Computed values

crystal	symmetry	method	formation energy [eV per atom]
Au2HfAl	Fm-3m	OFR2	-0.51